Computed values

PBEsol gives ordered Hg0.75Cd0.25Se0.125S0.375Te0.5 in Pm an enthalpy of mixing ΔH_mix from the R3m end members Hg3CdSe2Te2 and Hg3CdS2Te2 of -2.395 meV per atom.